Calculated properties

| compound | symmetry | expt. | theory | result |
|---|---|---|---|---|
| BeHg2Zn2Te5 | R3m, rhombohedral | - | PET-OMat-S (machine-learned potential) | lowest zone-center optical phonon frequency (negative if imaginary) 19.80 1/cm; orientation-averaged phonon thermal conductivity at 300 K 1.289 W m-1 K-1; κ_lat ⊥ c at 300 K 1.505 W m-1 K-1; c-axis phonon thermal conductivity κ_ph at T = 300 K 0.857 W m-1 K-1; direction-averaged lattice contribution to the thermal conductivity at 300 K with every element isotopically pure 1.301 W m-1 K-1 |
| CaCl2 | P42/mnm | CaCl2 (Pnnm): band gap 10.5 eV (single crystal, XPS and quantum yield) | TASK | calculated bandgap energy 7.28 eV |